DFT results

We ran GGA-PBEsol on V3Nb3Pt2 (R32) and found that its elastic constant C44 is 113.2 GPa, its Poisson's ratio from the Hill-averaged bulk and shear moduli is 0.320, its polycrystalline longitudinal sound velocity is 5.594 km s⁻¹, its transverse elastic wave velocity in the polycrystal is 2.877 km s⁻¹ and its Debye characteristic temperature from elastic data is 387.1 K.
When MgTiCuZn (F-43m) (under an applied pressure of 20 GPa) is calculated with r2SCAN meta-GGA, the lattice parameter along the a axis is 5.932 Å, the volumetric mass density is 6.400 g/cc, the mean nearest-neighbour (NN) spacing is 2.568 Å, the shortest Mg nearest-neighbour distance is 2.568 Å, the d_max from Mg to its first coordination shell is 2.568 Å and the relative change in volume ΔV/V0 is -13.37 %.
We ran MACE-MPA-0 (machine-learned potential) on VIrCo (P63/mmc) (-0.75% biaxial strain in the (0001) plane) (remark: without LO-TO splitting) and found that its highest phonon wavenumber at q = 0 (without LO–TO splitting) is 234 cm⁻¹.
We ran GGA-PBEsol on LuScIn2N4 (Cmmm) and found that its Debye characteristic temperature from elastic data is 533.8 K.